First-principles data

Formula & Space group & Case & Theory & Remark & Result & expt. \\
\hline
CoCu & - & (11-20) thin film, about 7 Å thick & DFT-PBEsol & - & length of lattice vector a 4.169 angstrom; unit-cell edge length b 4.249 angstrom; mean nearest-neighbour (NN) spacing 2.362 angstrom; vertical height h between the lowest and highest atoms 6.146 angstrom & - \\
C & #166 & 2D slab, 1 layer & optB88-vdW & - & energy of cleavage 0.42 J/m^2 & - \\
AlN & - & (10-10) slab, 13.5 Å film & PBEsol+D3(BJ) & - & conduction band minimum below the vacuum level 2.91 eV & AlN (P63mc): electron affinity = 1.9 eV \\
ZnSe & - & (110) thin film, about 8 Å thick, with Te for the outermost Se & DFT-PBEsol & - & mean nearest-neighbour (NN) spacing 2.435 angstrom; vertical height h between the lowest and highest atoms 6.893 angstrom; separation between a replacement atom and the closest atom in the rest of the thin film 2.533 angstrom & - \\
HfZr3CN3 & #38 & - & DFT-PBEsol & - & length of lattice vector a 3.229 angstrom; unit-cell edge length b 6.473 angstrom; c-axis length 9.135 angstrom & - \\
fluorite-type SrF2 & - & (110) slab, 4.1 Å film & HSE06@PBE & - & computed minimum direct band gap 7.862 eV & - \\
LaYNb2O8 & #5 & Ta dopant on a Nb site (site 2 of 2), 1 in 4 & DFT-PBEsol & - & length of lattice vector a 7.102 angstrom; unit-cell edge length b 11.14 angstrom; c-axis length 5.105 angstrom; average bond length at the dopant site (4 nearest neighbors) 1.904 angstrom; relative change in volume per atom -0.055 % & - \\
W4S3O5 & - & sheet & DFT-PBEsol & - & length of lattice vector a 5.857 angstrom; unit-cell edge length b 10.06 angstrom; vertical height h between the lowest and highest atoms 3.381 angstrom & - \\
TlGaSeTe & #127 & (100) slab, 8.5 Å film & DFT-PBE & - & computed minimum direct band gap 1.044 eV & - \\
Hf2PdAl3 & R-3m & Ag substituting for Pd, 1 in 4 & WC & - & density of electronic states g(E) within roughly 0.4 eV on either side of the Fermi level 0.783 states/eV per atom & - \\
ZrSiS & #67 & O dopant on a S site, under +1.6% of biaxial strain in the (110) plane, 1 in 8 & DFT-PBEsol & - & substitution energy E_sub -0.73 eV & - \\
Be3Cu & #12 & (001) slab, 19.3 Å film & PET-OMAD-S (machine-learned potential) & - & specific surface energy 2.17 J/m^2 & - \\
CrB4 & #71 & (110) slab, 7.3 Å film & DFT-PBE & doubtful & work function φ 5.21 eV & - \\
stishovite (SiO2) & P42/mnm & (110) surface, 5.9 Å film & r2SCAN+D4 & doubtful: it includes the strain energy of another functional's geometry & specific surface energy 1.36 J/m^2 & SiO2 (amorphous): mean surface energy = 0.259 J/m² (296 K, surface in air, HF solution calorimetry) \\
CdHgSeTe & #156 & (11-20) slab, 11.4 Å film & DFT-r2SCAN & - & computed minimum direct band gap 1.147 eV & - \\
Sn4As3 & R-3m & In substituting for Sn (3-fold site), 1 in 16 & DFT-PBE & - & substitution energy E_sub 0.04 eV & - \\